a-SiO2 with a surface OH coverage of 4.1 per nm², reaction [C2H3O2]* + TiCl4 → Cl* + [C2H3O2]TiCl3 at a full inhibitor layer of acetic acid (bound by AcOH + OH* → C2H3O2* + H2O; 3.4 per nm²), less one molecule per cell,, 1.45 nm² supercell, gas pressure 10 Pa
functional: transition-state theory on rev-vdW-DF2//r2SCAN+rVV10
remark: not checked against measurements; an unconfirmed saddle; one patch of a glass that a learned potential made; the slab has a lower form; with estimated vibrations
log k (base 10, k in s⁻¹) for the surface reaction from the adsorbed state at 250 °C: -0.7

the gas-phase ion-pair formation e⁻ + C2H6 → CH3⁺ + CH3⁻ + e⁻, parent molecule: ethane
functional: PBE0-D3(BJ)//ωB97X-D3(BJ)
remark: not checked against measurements
0 K thermochemical limit for the reaction: 13.81 eV

O vacancy close to the interface of a HfO2/SiO2 gate stack on Si0.75Ge0.25(001) biaxially strained to match Si, 2.2 Å into the amorphous SiO2 from interface 1, the upper (001) face of Si0.75Ge0.25 against SiO2, at a site bonded to 2 Si
functional: DFT-HSE06
remark: one site in one model; one charge is only metastable; not converged with the cell's size; this method missed its lab check; includes rebonding
vertical transition level relative to the valence band maximum of Si0.75Ge0.25, q = +1 → 0: 1.30 eV
energy gained by relaxing the defect in charge state 0 from the geometry of charge state +1: 2.42 eV
mass-weighted atomic displacement on charge capture or emission, ΔQ (+1/0): 21.0 amu^½ Å

low-density amorphous InGaZnO4 (4.75 g/cm³), Zn atom (with a share of the trapped electrons; neighbours O at 2.00, 2.00 and 2.40 Å; nearest metal In at 2.61 Å; 3.88 Å from the defect) at interstitial H (charge -1; as a hydroxyl; nearest metals Zn at 2.3 Å, Ga at 2.3 Å, In at 2.6 Å, In at 2.8 Å and In at 2.8 Å)
functional: DFT-r2SCAN
remark: a learned potential made the glass; it may ionize in a larger cell; metals trap two of the electrons, and in HSE06 such forms are almost never as stable as charge +1; includes a lasting rearrangement of the glass
s-electron gain inside the atomic sphere vs. the same atom with no defect: 0.09

bare Co(0001), reaction MoF6 → MoF5* + F*, 0.84 nm² cell, gas at 10 Pa
functional: transition-state theory on r2SCAN+rVV10
remark: this method missed its lab check on sticking probabilities
Arrhenius activation energy of the reaction from the adsorbed state at 250 °C: 0.34 eV
log10 of the pre-exponential factor for the reaction from the adsorbed state in s⁻¹ at 250 °C: 12.3
log k (base 10, k in s⁻¹) for the surface reaction from the adsorbed state at 250 °C: 9.1
log10 of the one-way (forward) rate per site in s⁻¹ at 250 °C, with no reverse reaction: 4.2

gas-phase dissociative electron attachment e⁻ + Mg(SMe)2 → Mg(SMe) + SMe⁻
functional: B2GP-PLYP-D3(BJ)//ωB97X-D3(BJ)
remark: not checked against measurements
0 K thermochemical limit for the reaction: 1.41 eV

initially bare m-HfO2(-111) after substitution of 3.1 O/nm² by 2 Br per O removed, reaction O(surface) + 2 HBr(g) → 2 Br(surface) + H2O(g), in-plane supercell area: 1.31 nm2
functional: HSE06//r2SCAN+rVV10
remark: not checked against measurements
average reaction energy from zero to this coverage: -1.42 eV
mean reaction energy between 1.5 nm⁻² and this coverage: -0.89 eV

F⁻-mediated aqueous-phase reaction of H2O with the silicon cluster model Si(SiH3)2(OH)-SiH3 that breaks the Si–Si bond, with 3 extra water molecules treated explicitly, 1 mol L⁻¹ etchant, direct pathway involving no adduct
functional: r2SCAN-D4/SMD//B3LYP-D4
remark: this method missed its lab check
overall free-energy barrier ΔG‡ (25 °C, largest climb from the reactants or any earlier minimum): 85.0 kJ mol⁻¹
lg(k/s⁻¹) per bond from Eyring theory at 25 °C and c(etchant) = 1 mol/L: -2.1

a-InGaZnO (In:Ga:Zn = 2:1:1), O atom (bonded to 1 In and 2 Zn at 1.92 to 2.05 Å), sample 5, generated by quenching, no defect introduced
functional: HSE06 on r2SCAN geometries
remark: such values missed their lab check; a learned potential made the glass; the sign means little, as η is near 1
C_Q(¹⁷O): 4.99 MHz

single Mo adatom on the V(110) surface
functional: transition-state theory on PBEsol
remark: the same calculation in r2SCAN+rVV10 missed its lab check on barriers
hop frequency per pathway in the easiest direction at 25 °C: 1.8e+08 s⁻¹
hop frequency per pathway in the easiest direction at 100 °C: 1.1e+09 s⁻¹
hop frequency per pathway in the easiest direction at 250 °C: 9.5e+09 s⁻¹
hop frequency per pathway in the easiest direction at 400 °C: 3.1e+10 s⁻¹

initially clean (0001) facet of α-phase Al2O3 with HCl adsorbed to a surface density of 15.3 × 10¹⁴ molecules/cm², in-plane supercell area: 1.37 nm2
functional: RPBE//r2SCAN+rVV10
remark: a rebuilt layer, which a real surface needn't reach
shift of the vacuum level from the unmodified surface, relative to the potential deep in the slab: 2.80 eV

decomposition of adsorbed CH3C(CH3)CH3 to adsorbed CH3CCH3 and adsorbed CH3 on N/Ti-terminated TiN(100)
functional: r2SCAN+rVV10//rev-vdW-DF2
remark: not checked against measurements
ΔE_rxn (species adsorbed separately): 1.26 eV

the aqueous cleavage of the Si-N bond of Si(OH)3-NHSiH3 (a cluster model of silicon nitride) by acid hydrolysis with H3O⁺, 3 further explicit waters, etchant at 1 mol/L, an alternative to the lowest path found, associative path
functional: ωB97M-V/SMD//B3LYP-D4
remark: this method missed its lab check; ωB97M-V's Si-N barriers are far below those from measured etch rates
overall free-energy barrier ΔG‡ (25 °C, largest climb from the reactants or any earlier minimum): 45.0 kJ mol⁻¹

the reaction COH* → OH* + C* on Al-terminated Al3Ti(110)
functional: harmonic transition-state theory on RPBE//rev-vdW-DF2
log10 k_fwd (s⁻¹) at 200 °C: 7.5
log10 k_fwd (s⁻¹) at 300 °C: 8.4
log10 k_fwd (s⁻¹) at 400 °C: 9.0

the gas-phase dissociation MgI(NH2)⁻ → MgI⁻ + NH2
functional: ωB97M-V//ωB97X-D3(BJ)
remark: not checked against measurements
D(0 K): 2.42 eV

Ni/Si-terminated NiSi(111) with adsorbed CH3C(CH)NC
functional: rev-vdW-DF2
remark: the surface itself rearranges
minimum adsorbate–surface C–Si distance: 1.86 Å
minimum adsorbate–surface C–Ni distance: 2.12 Å
minimum adsorbate–surface N–Si distance: 1.81 Å
longest carbon-nitrogen bond length in the adsorbate: 1.43 Å
longest C-C bond length in the adsorbate: 1.50 Å
longest carbon-hydrogen bond length in the adsorbate: 1.10 Å